| crystal | symmetry | system | functional | remark | formation enthalpy [eV] |
|---|---|---|---|---|---|
| 1T-PtTe₂ | - | neutral Pt antisite on the Te site, 27-atom cell, Pt-rich | DFT (LDA) | doubtful: it includes the strain energy of another functional's geometry | 0.86 |
| HfZrCN | P3m1 | neutral Hf vacancy, 36-atom cell, from the pure elements | DFT-PBE | doubtful: it includes the strain energy of another functional's geometry | 6.30 |